DFT results

Tb2MgNi2Cd2(151) slab (space group Cmmm), no spin by r2SCAN → work function 3.44 eV
BaPt3Au2 (space group P6/mmm), (10-10) surface by r2SCAN → work function 2.77 eV
ordered AgCd0.5Zn0.5(103) slab (space group P4/mmm) by r2SCAN+rVV10 → work function 4.46 eV
TaNiSi(112) slab (space group Pnma), no spin by r2SCAN+rVV10 → work function 4.73 eV